Simulation summary

According to RPBE on rescaled rev-vdW-DF2 geometries, Si-terminated tetragonal MoSi2(112) with one Mo atom 3.1 Å below the surface replaced by Ir (remark: the same calculation in rev-vdW-DF2 missed its lab check on pure metals) has a substitution energy (Ir taken from solid Ir, Mo returned to solid Mo) of 0.20 eV and a segregation energy (from the like site 5.0 Å deep, negative if this site is favored) of -0.23 eV.
According to rev-vdW-DF2, MoHCp2 adsorbed on Mo/N-terminated β-Mo2N(001) (remark: this method missed its lab check) has a formation energy (against Mo(s), CH4(g) and H2(g)) of 8.61 eV.
According to transition-state theory on r²SCAN+rVV10, the reaction Mo(MeCp)(CO)2(NO) → Mo(MeCp)(CO)(NO)* + CO* (Mo(MeCp)(CO)2(NO) = dicarbonyl(methylcyclopentadienyl)(nitrosyl)molybdenum) on bare Ru(0001) (1.01 nm² cell, gas at 10 Pa) (remark: this method missed its lab check on sticking probabilities; a structure isn't fully relaxed) has a log10 of the net rate per site in s⁻¹, ignoring competing reactions (150 °C) of 4.2, a log10 of the net rate per site in s⁻¹, ignoring competing reactions (250 °C) of 4.1, a log10 of the net rate per site in s⁻¹, ignoring competing reactions (350 °C) of 4.1 and a log10 of the net rate per site in s⁻¹, ignoring competing reactions (450 °C) of 4.0.
At the GGA-PBEsol level, the band of the wag of H bonded to B and Si (mixed with the motion of the slab's own bonds; twist of BH2 bonded to two Si; one mode per cell) at the reacting site after the step B2H6(g) → BH3* + BH3(g) (at the two atoms of one dimer (bare Si and bare Si)) on Si(001)-2×1 with all other surface sites capped by H (2.4 nm² cell) (remark: the product may have lower forms; less sure, as it couples to atoms that were held) shows a harmonic wavenumber of 429 cm-1.